DFT results

We ran hybrid DFT (HSE06) on Na2CdNiF6 (P21/c) and found that its theoretical bandgap energy is 5.29 eV.
When KCdGeAs2 (P-1) is calculated with hybrid DFT (HSE06), the theoretical bandgap energy is 1.33 eV.
We ran hybrid DFT (HSE06) on KCr(CO3)(PO4) (No. 4) and found that its theoretical bandgap energy is 2.28 eV.
We ran hybrid DFT (HSE06) on CrSI (No. 59) and found that its theoretical bandgap energy is 1.36 eV.
We ran hybrid DFT (HSE06) on La2Cu2O5 (No. 12) and found that its theoretical bandgap energy is 2.95 eV.
When Li2PbNpSe4 (No. 10) is calculated with hybrid DFT (HSE06), the theoretical bandgap energy is 1.07 eV.
When BaEu2Si3O10 (No. 11) is calculated with DFT (r2SCAN), the theoretical bandgap energy is 0.50 eV.
We ran DFT (r2SCAN) on SrCu2SiS4 (No. 121) and found that its theoretical bandgap energy is 1.72 eV. In experiments on SrCu2SiS4 (trigonal), the band gap is 3.4 eV.
When MnCuGa (No. 189) is calculated with DFT (r2SCAN), the theoretical bandgap energy is 0.00 eV.
When La2US5 (No. 62) is calculated with hybrid DFT (HSE06), the theoretical bandgap energy is 1.63 eV.
When ordered In1.75Ga0.25O3 (No. 15) is calculated with GW (G0W0@r²SCAN), the theoretical bandgap energy is 2.95 eV.
When AcH3F6 (No. 160) is calculated with hybrid DFT (HSE06), the theoretical bandgap energy is 9.48 eV.
We ran hybrid DFT (HSE06) on K4Ac3PuO8 (R-3m) and found that its theoretical bandgap energy is 2.38 eV.
When Rb3AgCr2O8 (No. 164) is calculated with hybrid DFT (HSE06), the theoretical bandgap energy is 3.90 eV.
We ran hybrid DFT (HSE06) on sumanene (C21H12) and found that its theoretical bandgap energy is 3.60 eV.
We ran DFT (r2SCAN) on FeNi8Pd3 (Pm) and found that its theoretical bandgap energy is 0.00 eV.
When Cr5O12 (No. 60) is calculated with r²SCAN+U, the theoretical bandgap energy is 1.89 eV.
We ran hybrid DFT (HSE06) on InSbSeS2 (No. 11) and found that its theoretical bandgap energy is 1.72 eV.
We ran hybrid DFT (HSE06) on Ru2Rh6Pt (No. 12) and found that its theoretical bandgap energy is 0.00 eV.
We ran hybrid DFT (HSE06) on ScHf5N5 (C2/m) and found that its theoretical bandgap energy is 0.00 eV.
We ran hybrid DFT (HSE06) on ZnCoIrO6 (P-31c) and found that its theoretical bandgap energy is 0.27 eV.
When CsRb2Bi2Cl9 (No. 164) is calculated with hybrid DFT (HSE06), the theoretical bandgap energy is 3.81 eV.
When EuBe2P2 (No. 164) is calculated with hybrid DFT (HSE06), the theoretical bandgap energy is 0.00 eV.
When Cs3WCl2F6 (No. 12) is calculated with hybrid DFT (HSE06), the theoretical bandgap energy is 2.23 eV.
We ran r²SCAN+rVV10 on K6TcAs4 (No. 186) and found that its theoretical bandgap energy is 0.00 eV.
We ran hybrid DFT (HSE06) on MnGeTe3 (No. 148) and found that its theoretical bandgap energy is 0.00 eV.
When MgHfPd6 (No. 123) is calculated with DFT (r2SCAN), the theoretical bandgap energy is 0.00 eV.
We ran r²SCAN+U on PbZnCoF6 (No. 163) and found that its theoretical bandgap energy is 3.81 eV.
When CsRb2I3 (No. 164) is calculated with hybrid DFT (HSE06), the theoretical bandgap energy is 4.93 eV.
When Gd4ZrO4Se4 (No. 12) is calculated with hybrid DFT (HSE06), the theoretical bandgap energy is 1.80 eV.
When Rb4SiSe4 (P42/nmc) is calculated with r²SCAN+rVV10, the theoretical bandgap energy is 2.60 eV.
We ran hybrid DFT (HSE06) on RhIrAsO6 (No. 163) and found that its theoretical bandgap energy is 0.00 eV.